DFT results

| Crystal | Case | Theory | Remark | Shortest Rh–Rh bond [Å] | Longest Rh–Rh bond length [Å] | Rh–Cl bond length to the adsorbate [Å] |
|---|---|---|---|---|---|---|
| clean Rh(111) surface | surface Rh atom (bonded to 9 Rh, and to Cl of the adsorbate; 0.1 Å above the adsorbate-free surface's top heavy atom; one of 5 alike) beside reacted BCl3 (split into BCl2 (on Rh) and Cl (on Rh)), coverage = 1.01/nm2 | r2SCAN+rVV10 | other products may be lower | 2.64 | 2.73 | 2.63 |